Simulation summary

NH3-assisted hydrolysis of the Hf–O bond in the HfO2 cluster model Hf(OH)3-OHf(OH)3 in aqueous solution, reactants plus 3 explicit H2O, etchant conc. 1 M, hydrolysis route
functional: ωB97M-V/C-PCM//B3LYP-D4
remark: this method missed its lab check; includes the metal's uptake of water; the metal may hold too few waters; forms with a further bridge, which can be much lower, were left out
ΔG_RC relative to isolated reactants (T = 25 °C): -178.7 kJ mol⁻¹
activation free energy ΔG‡ for breaking the Hf-O bond at 25 °C (referenced to infinitely separated reactants): -115.9 kJ mol⁻¹
product-complex free energy at 25 °C, referenced to the free reactants: -109.3 kJ mol⁻¹

HfF4 (amorphous), ligand transfer F* + AlCl(CH3)2 → Cl* + AlF(CH3)2, which hands Cl to a top Hf atom (originally bonded to 6 F), 1.39 nm² surface cell
functional: ωB97M-V//r²SCAN+rVV10
remark: r2SCAN+rVV10 missed its lab check on barriers; a barrierless path may exist; a lower path may exist; much of the barrier may be the way back from a partly reacted state; one site of one small amorphous model
saddle-point energy relative to the separated reactants: -0.85 eV
reverse barrier from the adsorbed products: 0.68 eV

Si-doped monoclinic ZrO2 (P21/c) with 6.25% of cation sites substituted, 0 GPa, Zr30Si2O64 quasirandom supercell, single configuration
functional: DFT (PBEsol)
remark: not checked against measurements
energy relative to the polar orthorhombic Pca2_1 phase: -41.5 meV per formula unit

SiH2Cl(a) → SiHCl(a) + H(a) on the Mo(321) facet
functional: RPBE//rev-vdW-DF2
transition-state energy relative to the adsorbed reactant: 0.09 eV

α-cristobalite SiO2(101) surface with a single-silanol density of 4.9 nm⁻², reaction Mo(CO)6 → Mo(CO)5* + CO (neutral ligand's displacement), 1.63 nm² surface cell
functional: r²SCAN+rVV10
remark: not checked against measurements
pre-reaction adsorption energy, negative when bound: -0.55 eV
reaction energy ΔE, separated reactants → separated products: 0.44 eV
ΔE_rxn from the separated reactants to the adsorbed products, prior to desorption: 0.25 eV
desorption energy of the gas-phase product: 0.19 eV

In-Ga-Zn oxide (amorphous, 4:2:3 metal atomic ratio), In atom (bonded to 6 O; 2.61 Å from the defect) at interstitial H (charge -1; as a hydroxyl; nearest metals In at 2.6 Å, In at 2.7 Å, In at 3.0 Å, Zn at 3.0 Å and In at 3.2 Å)
functional: r2SCAN meta-GGA
remark: such values missed their lab check, which had only other elements; a learned potential made the glass; metals trap two of the electrons, and in HSE06 such forms are almost never as stable as charge +1
quadrupole coupling constant C_Q of ¹¹⁵In: 162 MHz
EFG tensor asymmetry: 0.58

4H-silicon carbide, complex of a magnesium-on-silicon substitution and a carbon vacancy, on a hexagonal Si lattice site and a quasi-cubic C lattice site, total spin moment 1 μB in the +1 charge state and 0 μB in the 0 charge state
functional: HISS
configuration coordinate displacement ΔQ for the +1/0 transition: 0.99 amu^½ Å
maximum ionic displacement between the +1 and 0 charge states: 0.10 Å

thermal ALD of MoSi2 on Si-terminated tetragonal MoSi2(112) from MoI4, then SiHCl3, then H2, doses: 10 Pa for 2 s then 100 Pa for 10 s then 100 Pa for 10 s, with 5 s purges
functional: a mean-field microkinetic model on optB88-vdW//rev-vdW-DF2 (worse than guessing on published processes)
remark: this model missed its lab check; growth from the precursor alone may be false; no growth of MoSi2; that may be false, as this functional puts deposition too far uphill; not yet steady
net Mo atom uptake per ALD cycle at 300 °C: 0.14 atoms/nm²
net Si atom uptake per ALD cycle at 300 °C: 0.00 atoms/nm²

product complex of the gas-phase reaction Hf(N(CH3)2)3Cp + C6H5OH → Hf(OC6H5)(N(CH3)2)2Cp + HN(CH3)2, singlet; second reactant: a molecular model of a phenolic hydroxyl; surface modeled: an oxidised carbon mask, or a resist
functional: PBE0-D3(BJ)//ωB97X-D3(BJ)
remark: not checked against measurements
ΔH(298 K) relative to separated reactants: -123.2 kJ mol⁻¹

tetragonal tungsten disilicide [I4/mmm], freestanding 0.68-nm-thick (110)-oriented thin film, 3 atomic planes, ordered array of 5.6 H adatoms per nm² on the upper surface
functional: r2SCAN meta-GGA
remark: this method missed its lab check on elements' work functions
average work function of the top and bottom surfaces: 4.76 eV

a free-standing (111) film of 5 cation layers cut from cubic (fluorite, Fm-3m) CeO2, bare
functional: one-shot HSE06 on r²SCAN+rVV10 orbitals and geometries
remark: not checked against measurements
γ_surf (mean of both faces): 0.8 J m⁻²
energy relative to the bulk cubic (fluorite, Fm-3m) phase: 255.6 meV per cation

single Rh atom on free-standing ML 1H-MoTe2 with one empty Te column
functional: HSE06+rVV10 on r²SCAN+rVV10 geometries
remark: the same calculation in r2SCAN+rVV10 missed its lab check
depth of the deepest binding site below the free-atom energy (positive if bound): 4.65 eV
energy at the top of the pass-through barrier, relative to the atom far from the sheet: -4.07 eV
energy of the most strongly bound site measured from the adatom state on the pristine sheet: -1.85 eV
energy difference between the penetration transition state and an adatom on the pristine sheet, positive if the transition state is higher: -1.27 eV